Mn3PtP (P-4m2); rev-vdW-DF2; density of states within about 0.4 eV of the Fermi level: 0.838 states/eV per atom; largest spin moment on one atom: 2.908 μB
ZrMo2N3 (P4/mmm); DFT (LDA); density of states within about 0.4 eV of the Fermi level: 0.653 states/eV per atom
Pt8Pd3Au (C2/m); optB88-vdW; density of states within about 0.4 eV of the Fermi level: 1.437 states/eV per atom
Y5In (P4/mmm); r2SCAN+rVV10; density of states within about 0.4 eV of the Fermi level: 1.282 states/eV per atom